formula & symmetry & theory & result \\
\hline
NbS2 & R-3m & r2SCAN+rVV10 & ε$_2$ at 0.5 eV excluding the intraband (Drude) term 1.0; ε$_2$ at 0.75 eV excluding the intraband (Drude) term 4.9; ε$_2$ at 1 eV excluding the intraband (Drude) term 11; ε$_2$ at 1.25 eV excluding the intraband (Drude) term 11; ε$_2$ at 1.5 eV excluding the intraband (Drude) term 10; ε$_2$ at 2 eV excluding the intraband (Drude) term 5.5 \\
Co2CuGa3 & P4/mmm & DFT (r2SCAN) & ε$_2$ at 3 eV excluding the intraband (Drude) term 14; ε$_2$ at 5 eV excluding the intraband (Drude) term 14 \\
CaMg2Sn2 & I4/mmm & DFT (r2SCAN) & ε$_2$ at 0.5 eV excluding the intraband (Drude) term 12; ε$_2$ at 0.75 eV excluding the intraband (Drude) term 9.4; ε$_2$ at 1 eV excluding the intraband (Drude) term 8.5; ε$_2$ at 1.25 eV excluding the intraband (Drude) term 9.0; ε$_2$ at 1.5 eV excluding the intraband (Drude) term 13; ε$_2$ at 2 eV excluding the intraband (Drude) term 25 \\
YScRu2 & Fm-3m & DFT (r2SCAN) & ε$_2$ at 3 eV excluding the intraband (Drude) term 9.7; ε$_2$ at 5 eV excluding the intraband (Drude) term 10 \\